Formula, Case, Functional, Electron effective mass [m₀]
cubic tripotassium bismuthide, lattice fixed to that of K₃Sb, r2SCAN meta-GGA, 0.12